Computed values

diamond cubic Si (space group Fd-3m), Ge on Si's site next to Se on Si's site, charge +1, spin 1/2, about C3v symmetry, nucleus: Si with 4 Si at 2.35 to 2.36 Å, 5.78 Å from the atom with the most spin, mean of 3 alike; r2SCAN on HSE06 geometries (remark: probably depends on the cell's size); Voronoi atomic spin population ρ: 0.008 electrons
monoclinic HfO2 (space group P21/c), C on O's site next to La on Hf's site, charge +2, spin 1/2, on the O site with 3 Hf at a mean 2.08 Å, about C1 symmetry, nucleus: Hf with 7 O at 2.02 to 2.27 Å, 3.21 Å from the atom with the most spin; r2SCAN on HSE06 geometries; Voronoi atomic spin population ρ: 0.015 electrons
HfSiO4 (space group I4_1/amd), vacancy–Si defect pair (V(Hf)–Si(Hf)), charge 0, spin 1, about C1 symmetry, nucleus: Si with 4 O at 1.60 to 1.70 Å, 4.42 Å from the atom with the most spin; r2SCAN on HSE06 geometries; Voronoi atomic spin population ρ: -0.010 electrons
rutile GeO2 (space group P4_2/mnm), Hg-for-Ge substitution (Hg(Ge)), charge +1, spin 1/2, about D2h symmetry, nucleus: Hg with 6 O at 2.00 to 2.08 Å, part of the defect and with the most spin; PBEsol on HSE06 geometries; Voronoi atomic spin population ρ: 0.237 electrons
3C-SiC (space group F-43m), Mn on Si's site, 3C polytype, charge 0, spin 3/2, about Cs symmetry, nucleus: Si with 4 C at 1.88 to 1.89 Å, 3.09 Å from the atom with the most spin, mean of 2 alike, the higher in isotropic coupling's size of 2 such; r2SCAN on HSE06 geometries; Voronoi atomic spin population ρ: 0.014 electrons
sinoite (Si2N2O), O–B defect pair (O(N)–B(Si)), charge +1, spin 1/2, about C1 symmetry, nucleus: Si with 1 O at 1.60 Å and 3 N at 1.69 to 1.82 Å, 1.82 Å from the atom with the most spin; r2SCAN on HSE06 geometries; Voronoi atomic spin population ρ: -0.008 electrons
zinc-blende SiGe, Pd-for-Si substitution (Pd(Si)), an ordered alloy, charge +1, spin 1/2, about C3v symmetry, nucleus: Ge with 3 Si at 2.39 Å and 1 Pd at 2.43 Å, with the most spin; PBEsol on HSE06 geometries (remark: sensitive to the k-mesh); Voronoi atomic spin population ρ: 0.192 electrons
InGaZnO4 (space group P2/m), vacancy–W defect pair (V(Zn)–W(In)), Ga and Zn ordered in rows, charge 0, spin 1/2, on the In site with 6 O at a mean 2.19 Å, about C1 symmetry, nucleus: W with 7 O at 1.87 to 2.60 Å, part of the defect and with the most spin; DD-PBE0 on HSE06 geometries (remark: sensitive to the k-mesh); Voronoi atomic spin population ρ: 0.755 electrons
wurtzite AlN (space group P6_3mc), Ti–Be defect pair (Ti(Al)–Be(Al)), charge -1, spin 1/2, about Cs symmetry, nucleus: Al with 4 N at 1.88 to 1.90 Å, 2.94 Å from the atom with the most spin, mean of 2 alike; DFT-HSE06; Voronoi atomic spin population ρ: 0.005 electrons; l = 0 projected spin population in the atom's PAW sphere: 0.001 electrons; atomic d spin population ρ_d (PAW sphere): 0.001 electrons
C (space group Fd-3m), Tc at a substitutional site (Tc(C)), charge +1, spin 1, about Td symmetry, nucleus: C with 3 C at 1.51 Å and 1 Tc at 1.84 Å, 1.84 Å from the atom with the most spin, mean of 4 alike; r2SCAN on HSE06 geometries; Voronoi atomic spin population ρ: 0.019 electrons
beta-Si3N4 (space group P6_3/m), Os-for-Si substitution (Os(Si)), charge -1, spin 1/2, about Cs symmetry, nucleus: Si with 4 N at 1.66 to 1.75 Å, 3.09 Å from the atom with the most spin, mean of 2 alike; DFT-HSE06; Voronoi atomic spin population ρ: 0.016 electrons; l = 0 projected spin population in the atom's PAW sphere: 0.004 electrons; spin-up minus spin-down p occupation in the atom's PAW sphere: 0.004 electrons; atomic d spin population ρ_d (PAW sphere): 0.005 electrons
diamond-cubic Ge (space group Fd-3m), S–Ga defect pair (S(Ge)–Ga(Ge)), at the measured lattice, charge 0, spin 1/2, about C3v symmetry, nucleus: Ge with 3 Ge at 2.45 to 2.46 Å and 1 S at 2.48 Å, with the most spin, mean of 3 alike; PBEsol on HSE06 geometries (remark: the cell is far too small for this state; sensitive to the k-mesh); Voronoi atomic spin population ρ: 0.072 electrons